Calculated properties

r2SCAN+U+rVV10 predicts that PbMn₃Br₈ (R3̄m) has a ΔE_hull of 38 meV per atom, a volumetric mass density of 4.79 g/cc and a DFT+SOC formation energy of -1.144 eV/atom.

DFT (r2SCAN) gives MgAu4Al2 (P63/mmc) (remark: metallic, and in good metals electrons carry most of the heat) a K/μ of 4.91, a P-wave velocity VP of 3.60 km/s, a transverse elastic wave velocity vt of 1.44 km/s, a mean sound velocity vm of 1.63 km/s, a ΘD of 189 K and a minimum lattice thermal conductivity of 0.55 W/m-K.